{"formula": "KNbO3 crystallized in a perovskite lattice", "case": "pseudomorphic (001) layer, equibiaxial strain -3%, crystal symmetry P4mm, pseudocubic axis convention a ≤ b", "xc": "GGA-PBEsol", "remark": "not checked against measurements", "average a-axis polar displacement of niobium atoms [angstrom]": 0.000, "mean Nb polar displacement along the b axis [angstrom]": 0.000, "polar displacement parallel to c averaged over niobium sites [angstrom]": 0.256}
{"formula": "perovskite NaNbO3", "case": "stress-free, space group Cc, pseudocubic axes a ≤ b ≤ c", "xc": "r²SCAN+rVV10", "remark": "not checked against measurements; functionals give different space groups", "average a-axis polar displacement of niobium atoms [angstrom]": 0.123, "mean Nb polar displacement along the b axis [angstrom]": 0.127, "polar displacement parallel to c averaged over niobium sites [angstrom]": 0.127}